Computed values

With rev-vdW-DF2//r2SCAN+rVV10, we obtain for the reaction Al(NMe2)* + F* + HNMe2(g) → Al(NMe2)2* + HF(g) at a top Al atom (originally bonded to 4 F and 2 O) on amorphous form of AlOF (in a rebuilt form of the surface, 1.39 nm² cell) (remark: not checked against measurements; one site of one small amorphous model) a ΔE_uptake of the ligand of 0.76 eV.
Calculations on an NbOI2-type monolayer of NbOBr2 (at +4% biaxial strain, relaxed from a polar start) with GGA-PBEsol (remark: not checked against measurements) yield a valence band edge Ev relative to the vacuum above the top surface of -5.525 eV and a CBM vs. vacuum (top surface) of -4.516 eV.
With r2SCAN ΔSCF on r2SCAN+rVV10 geometries, we obtain for a Hf atom (bonded to 4 Br, and to 3 Cu of the surface) of intact adsorbed HfBr4 on uncovered (111) face of copper (coverage 1.14 per nm²) (remark: its lab check passed, but had no case like this; its calibration, in a metal, may not carry over; less sure for a transition metal in a compound) a Hf 4f7/2 core-level binding energy (CLBE, Fermi-level reference, aligned to one measured peak) of 15.93 eV.
Calculations on C2H2* → 2 CH* on Si-terminated CoSi2(111) with RPBE//rev-vdW-DF2 (remark: the saddle has no imaginary mode on a rigid slab) yield an intrinsic activation energy of the surface step, from the adsorbed reactant of 1.97 eV and a transition-state energy relative to the gas-phase reactant of 0.13 eV.